According to GGA-PBEsol, ScLuO3 (space group P3m1) (same cell size and shape as AlLuO3) has an average nearest-neighbor distance ⟨dNN⟩ of 2.077 angstrom and an average distance from the Sc site to its 4 nearest neighbors of 2.072 angstrom.
At the r²SCAN level, PtTi (space group P2_13) shows an average nearest-neighbor distance ⟨dNN⟩ of 2.630 angstrom, a lattice parameter a of 5.058 angstrom and an average distance from the Ti site to its 7 nearest neighbors of 2.703 angstrom.